MACE-MPA-0 (machine-learned potential) run on FeEu2H6 (Fm-3m), under biaxial strain of -1% in the (001) plane finished: minimum optical phonon frequency ω_min at the Γ point (imaginary modes negative) = 113.8 cm⁻¹
DFT (PBEsol) run on NaLiMgSe2 (P3m1) (remark: without LO-TO splitting) finished: highest optical phonon frequency at Γ = 366 cm⁻¹